Task: estimate the rev-vdW-DF2 result for Al(Me-amd)Cl2/NiAl(100) (Al-terminated) (Me-amd: N,N'-dimethylacetamidinate).
Answer: ΔE_ZPE,ads 0.01 eV, net charge of the adsorbed species by Bader analysis -2.86 e, work function change upon adsorption at one adsorbate per 1.0 nm² 0.12 eV and harmonic ν_max of the adsorbate 3036 cm^-1

Task: estimate the rev-vdW-DF2 result for Co(acac)2 on the Al/Co-terminated CoAl(110) surface (acac: acetylacetonate) (remark: the program warned about an electronic state).
Answer: ΔE_ZPE,ads -0.06 eV and net charge of the adsorbed species by Bader analysis -2.93 e

Q: What does rev-vdW-DF2 give for Co(EtCp)2 adsorbed on Co/Si-terminated CoSi2(110)?
A: The ΔE_ZPE,ads is 0.1 eV, the net charge of the adsorbed species by Bader analysis is 0.60 e, the work function change upon adsorption at one adsorbate per 1.62 nm² is -1.95 eV and the harmonic ν_max of the adsorbate is 3144 cm^-1.